Calculated properties

We ran rev-vdW-DF2//r²SCAN+rVV10 on O2 adsorbed on fluorinated α-Al2O3(0001) with 5.1 terminal F and 5.1 bridging F per nm² (0.73 intact molecules per nm²) (remark: not checked against measurements) and found that its ΔE_ads (negative means binding) is -0.11 eV.
We ran RPBE-D3//r²SCAN+rVV10 on Ta(NtBu)(NEt2)3 adsorbed on a free monolayer of WSe2 (0.66 intact molecules per nm²) (remark: not checked against measurements) and found that its ΔE_ads (negative means binding) is -1.18 eV.
We ran rev-vdW-DF2 on SiCl4 adsorbed on the Cl-precovered Si-terminated C54-TiSi2(111) surface (10.3 Cl/nm²) (slab cell with a surface area of 1.36 nm²) (remark: this method missed its lab check on clean surfaces; the surface itself rearranges; the layer rearranges into a lower form than its reference; an adsorbed state may be short-lived; the layer has a lower arrangement that the search missed; may include a further rebuilding of the surface) and found that its binding energy to the surface (negative if bound) is -0.41 eV and its ΔΔE_ads vs. clean surface (positive = weaker binding) is -0.03 eV.
We ran rev-vdW-DF2//r²SCAN+rVV10 on AlN(10-10) with one NH2 on each top Al and one H on each top N, with adsorbed OH (1.08 intact molecules per nm²) (remark: not checked against measurements) and found that its ΔE_ads (negative means binding) is -1.25 eV.
We ran rev-vdW-DF2 on Al(acac)I2 on the Al-terminated Ni2Al3(10-11) slab (acac: acetylacetonate) (remark: this method missed its lab check; some starts fell apart, so it may be short-lived) and found that its binding energy to the surface (negative if bound) is -2.90 eV and its formation energy relative to Al(s), CH4(g), H2O(g), HI(g) and H2(g) is -1.49 eV.
We ran r²SCAN+rVV10//rev-vdW-DF2 on N2 adsorbed on Ru(0001) precovered with 2.5 acac per nm² (1.59 nm² cell, acac: acetylacetonate) (remark: the same calculation in rev-vdW-DF2 missed its lab check on clean surfaces) and found that its binding energy to the surface (negative if bound) is -0.80 eV.
When SiMe3(NHSiMe3) adsorbed on hydroxylated monoclinic HfO2(-111), with 2.3 terminal OH, 2.3 bridging OH and 2.3 H2O per nm² (coverage 0.76 per nm², intact) is calculated with r²SCAN+rVV10 (remark: not checked against measurements), the ΔE_ads (negative means binding) is -1.01 eV.
We ran rev-vdW-DF2//r²SCAN+rVV10 on NF3 adsorbed on fluorinated rutile SnO2(110), with 4.7 terminal F and 4.7 bridging F per nm² (coverage 0.78 per nm², intact) (remark: not checked against measurements; depends on the slab's thickness) and found that its ΔE_ads (negative means binding) is -0.16 eV.
When N2H4 adsorbed on bare bixbyite In2O3(111) (coverage 0.56 per nm², intact) is calculated with RPBE-D3//r²SCAN+rVV10, the ΔE_ads (negative means binding) is -1.23 eV.
When SiH2Cl2 adsorbed on Ru/Si-terminated CsCl-type RuSi(110) precovered with 6.2 CO per nm² (slab cell with a surface area of 0.97 nm²) is calculated with RPBE//rev-vdW-DF2 (remark: the same calculation in rev-vdW-DF2 missed its lab check on clean surfaces), the binding energy to the surface (negative if bound) is 0.30 eV.
When SiHCl3 on the Co/Si-terminated (100) surface of CoSi at an initial CH2CHCH2 coverage of 3.4 nm⁻² (slab cell with a surface area of 1.17 nm²) is calculated with optB88-vdW//rev-vdW-DF2 (remark: the same calculation in rev-vdW-DF2 missed its lab check on clean surfaces; the layer rearranges into a higher form than its reference, and a lower one may exist), the binding energy to the surface (negative if bound) is -0.87 eV.
When Ti(NMe2)4 adsorbed on hydroxylated β-Ga2O3(010), with 5.8 terminal OH and 5.8 bridging OH per nm² (0.73 intact molecules per nm²) is calculated with r²SCAN+rVV10 in VASP (remark: not checked against measurements; partly dissociated, with a bond stretched by over 18%; at best metastable, as a reacted form is lower in r2SCAN+rVV10), the ΔE_ads (negative means binding) is -1.38 eV.
We ran r²SCAN+rVV10//rev-vdW-DF2 on Al(CH3CH(CH2)CH3)3 adsorbed on Al/Ni-terminated NiAl(110) precovered with 3.0 (EtCp) per nm² (slab cell with a surface area of 1.64 nm²) (remark: the same calculation in rev-vdW-DF2 missed its lab check on clean surfaces) and found that its binding energy to the surface (negative if bound) is -0.96 eV.
When CH3 adsorbed on the Cl-precovered (8.6 nm⁻²), Al/Sc-terminated Al3Sc(111) surface (slab cell with a surface area of 1.16 nm²) is calculated with RPBE//rev-vdW-DF2 (remark: the same calculation in rev-vdW-DF2 missed its lab check on clean surfaces), the binding energy to the surface (negative if bound) is -1.05 eV and the ΔΔE_ads vs. clean surface (positive = weaker binding) is 0.61 eV.
When CH3CH(CH3)OH adsorbed on Mo(110) already carrying 3.6 PF3 adsorbates per square nanometre (slab cell with a surface area of 1.12 nm²) is calculated with rev-vdW-DF2 (remark: this method missed its lab check on clean surfaces), the binding energy to the surface (negative if bound) is -1.39 eV and the ΔΔE_ads vs. clean surface (positive = weaker binding) is -0.36 eV.
When BCl3 on the P-dimer-terminated InP(100)-(2×2) surface with one H on each dimer (0.72 intact molecules per nm²) is calculated with r²SCAN+rVV10 (remark: not checked against measurements), the ΔE_ads (negative means binding) is -1.12 eV.
We ran RPBE//rev-vdW-DF2 on CH3 adsorbed on Si-terminated tetragonal MoSi2(112) precovered with 3.6 (Cp) per nm² (slab cell with a surface area of 1.65 nm²) (remark: the same calculation in rev-vdW-DF2 missed its lab check on clean surfaces; the search may have missed a lower arrangement of the layer) and found that its binding energy to the surface (negative if bound) is -1.66 eV.
We ran optB88-vdW//rev-vdW-DF2 on Si2Cl6 on the Ni/Si-terminated (111) surface of NiSi at an initial CO coverage of 6.9 nm⁻² (slab cell with a surface area of 1.16 nm²) (remark: the same calculation in rev-vdW-DF2 missed its lab check on clean surfaces; the surface itself rearranges) and found that its binding energy to the surface (negative if bound) is -0.81 eV and its ΔΔE_ads vs. clean surface (positive = weaker binding) is -0.10 eV.
When Si2Cl6 on clean Si0.5Ge0.5(100)-p(2×2) with buckled dimers (0.82 intact molecules per nm²) is calculated with rev-vdW-DF2//r²SCAN+rVV10 (remark: the same calculation in r2SCAN+rVV10 missed its lab check; one random arrangement of the alloy; at best metastable, as a reacted form is lower in r2SCAN+rVV10), the ΔE_ads (negative means binding) is -0.68 eV.
When atomic nitrogen on bare m-ZrO2(001) (coverage of 0.93 × 10¹⁴ cm⁻²) is calculated with rev-vdW-DF2//r²SCAN+rVV10 (remark: not checked against measurements; distant slab atoms move, so it may depend on the cell's size; the surface is metastable, as it has a lower form; a bond of the surface opens), the ΔE_ads (negative means binding) is -2.63 eV and the adsorption energy referenced to half a gas-phase N2 molecule is 2.53 eV.
When Ta(NtBu)(NEt2)3 adsorbed on bare TiN(111), ending in Ti (0.68 intact molecules per nm²) is calculated with rev-vdW-DF2 (remark: the same calculation in r2SCAN+rVV10 missed its lab check; may include a change of the slab's magnetic state; at best metastable, as a reacted form is lower in r2SCAN+rVV10), the ΔE_ads (negative means binding) is -3.19 eV.
We ran RPBE//rev-vdW-DF2 on WO2Cl2 adsorbed on the silicon-terminated (112) face of tetragonal WSi2 already carrying 14.5 silicon adatoms per square nanometer (slab cell with a surface area of 1.24 nm²) (remark: the same calculation in rev-vdW-DF2 missed its lab check on clean surfaces; the surface itself rearranges; the search may have missed a lower arrangement of the layer) and found that its binding energy to the surface (negative if bound) is -1.10 eV.
When SiH4/NbSi2(10-12) (Si-terminated, Si precoverage 13.7 nm⁻²) (slab cell with a surface area of 1.53 nm²) is calculated with RPBE//rev-vdW-DF2 (remark: the same calculation in rev-vdW-DF2 missed its lab check on clean surfaces; the layer has a lower arrangement that the search missed), the binding energy to the surface (negative if bound) is 0.14 eV.
We ran r²SCAN+rVV10//rev-vdW-DF2 on SiH3N(CH3)2 adsorbed on Si-terminated PtSi(011) (axes b < a < c) precovered with 3.8 N(CH3)2 per nm² (slab cell with a surface area of 1.58 nm²) (remark: the same calculation in rev-vdW-DF2 missed its lab check on clean surfaces) and found that its binding energy to the surface (negative if bound) is -0.76 eV and its ΔΔE_ads vs. clean surface (positive = weaker binding) is 0.87 eV.